[r2SCAN] MgPd4In intermetallic (Cmmm, No. 65): electrons per atom (filled shells, Pd 4d) = 9.5, band centre from the Fermi level (filled shells, Pd 4d) = -2.72 eV, electrons per atom (filled shells, In 5s) = 1.2, band centre from the Fermi level (filled shells, In 5s) = -6.56 eV, electrons per atom (filled shells, In 5p) = 2.3, band centre from the Fermi level (filled shells, In 5p) = -3.66 eV
[r2SCAN+rVV10] cesium palladium neptunium telluride (Cs2Pd2NpTe4) (C2/m, No. 12): electrons per atom (filled shells, Cs 5p) = 6.0, band centre from the Fermi level (filled shells, Cs 5p) = -9.14 eV, electrons per atom (filled shells, Pd 4d) = 9.3, band centre from the Fermi level (filled shells, Pd 4d) = -2.65 eV, electrons per atom (filled shells, Np 6d) = 2.4, electrons per atom (filled shells, Np 5f) = 4.1
[r2SCAN] Na4YbGe2Se6 (C2): electrons per atom (filled shells, Yb 5d) = 1.5, electrons per atom (filled shells, Yb 4f) = 13.8, band centre from the valence band top (filled shells, Yb 4f) = -0.04 eV, electrons per atom (filled shells, Ge 4s) = 1.3, band centre from the valence band top (filled shells, Ge 4s) = -10.78 eV, electrons per atom (filled shells, Ge 4p) = 2.3
[r2SCAN+U] lanthanum yttrium chromium oxide (LaY3Cr4O12) (Pm, No. 6): electrons per atom (filled shells, Cr 3d) = 4.1, band centre from the valence band top (filled shells, Cr 3d) = -2.30 eV, electrons per atom (filled shells, O 2p) = 5.0, band centre from the valence band top (filled shells, O 2p) = -3.24 eV
[r2SCAN] palladium platinum antimonide (Pd4Pt4Sb) (I4/mmm, No. 139): electrons per atom (filled shells, Sb 5p) = 3.0, band centre from the Fermi level (filled shells, Sb 5p) = -5.27 eV
[r2SCAN+rVV10] GePb2S5Sb (Cmc21, No. 36): electrons per atom (filled shells, Sb 5s) = 1.9, band centre from the Fermi level (filled shells, Sb 5s) = -9.32 eV, electrons per atom (filled shells, Sb 5p) = 2.4, electrons per atom (filled shells, S 3p) = 4.6, band centre from the Fermi level (filled shells, S 3p) = -3.89 eV
[r2SCAN] Ca2Pt3CuGa4 intermetallic (P-4m2, No. 115): electrons per atom (filled shells, Pt 5d) = 9.1, band centre from the Fermi level (filled shells, Pt 5d) = -3.69 eV, electrons per atom (filled shells, Cu 3d) = 9.7, band centre from the Fermi level (filled shells, Cu 3d) = -3.22 eV, electrons per atom (filled shells, Ga 4s) = 1.3, band centre from the Fermi level (filled shells, Ga 4s) = -6.80 eV
[r2SCAN] Mn12P3Si (P1, No. 1): electrons per atom (filled shells, Mn 3d) = 5.7, band centre from the Fermi level (filled shells, Mn 3d) = -2.71 eV, electrons per atom (filled shells, Si 3p) = 3.4, band centre from the Fermi level (filled shells, Si 3p) = -3.99 eV, electrons per atom (filled shells, P 3p) = 4.1, band centre from the Fermi level (filled shells, P 3p) = -5.16 eV